Calculated properties

CHGNet 0.3.0 (machine-learned potential) gives the NbO₄Ti(100) surface (I-4m2, No. 119) (7.9 Å thick film) a γ_surf of 0.43 J m⁻². GGA-PBE gives a (110) slab of tiemannite (HgSe) (11.1 Å thick film) a γ_surf of 0.14 J m⁻². DFT-LDA predicts that the Co₂Mn(0001) surface (P-3m1, No. 164) (11.9 Å thick film) (remark: doubtful) has a Fermi-level density of states of 1.588 states/eV per atom. GGA-PBE gives Cu₂LaNi₃ (P6/mmm, No. 191) a DOS near EF (about ±0.4 eV) of 0.644 states/eV per atom.